DFT results

r²SCAN on HSE06 geometries run on diamond (carbon), H–Be complex (H_{i}–Be_{C}), charge 0, spin 1/2, about Cs symmetry, nucleus: C with 4 C at 1.53 to 1.55 Å, 2.42 Å from the atom with the most spin, mean of 2 alike (remark: probably depends on the cell's size; in a test radical the isotropic part was over 25% off the all-electron value) finished: isotropic ¹³C hyperfine coupling a = 13.7 MHz, axial ¹³C hyperfine coupling b (A∥ = a + 2b) = 4.54 MHz
HSE run on 4H-silicon carbide, Ag-on-Si substitution (AgSi), 4H polytype, charge -1, spin 1, on the hexagonal site of Si, about C3v symmetry, nucleus: C with 3 Si at 1.80 to 1.81 Å and 1 Ag at 2.13 Å, 3.53 Å from the atom with the most spin finished: isotropic ¹³C hyperfine coupling a = -3.77 MHz, axial ¹³C hyperfine coupling b (A∥ = a + 2b) = -0.75 MHz, net spin on the atom (in its Voronoi cell) = 0.021 electrons, net s spin on the atom (in its PAW sphere) = -0.001 electrons, net p spin on the atom (in its PAW sphere) = 0.008 electrons